r²SCAN predicts that a Ga atom (bonded to 4 O; 3.37 Å from the defect) at an O vacancy holding two H (charge +2; as one H on metal and a hydroxyl; the missing O was bonded to 4 In; nearest metals In at 2.3 Å, In at 2.3 Å, In at 2.3 Å, In at 2.6 Å and Ga at 3.6 Å) in low-density a-InGaZnO4 model with ρ = 5.53 g·cm⁻³ (remark: such values missed their lab check; a learned potential made the glass) has a quadrupole coupling C_Q of ⁷¹Ga of 19.6 MHz and a field-gradient asymmetry η of 0.36.